With MACE-MPA-0 (machine-learned potential), we obtain for VNi5Cu2 (I4/mmm) (remark: without LO-TO splitting) a highest zone-center phonon of 273 cm-1. Calculations on potassium scandium thallium iodide (K2ScTlI6) (R3) with PET-MAD-S 1.6+D3(BJ) (machine-learned potential) (remark: without LO-TO splitting) yield a highest zone-center phonon of 214 cm-1. With DFT-r2SCAN, we obtain for intermetallic Ru2RhCo4Ni (P4/mmm) (remark: doubtful; without LO-TO splitting) a highest zone-center phonon of 243 cm-1. With PET-OMat-S (machine-learned potential), we obtain for CdScPdNi (F-43m) (remark: without LO-TO splitting) a highest zone-center phonon of 210 cm-1.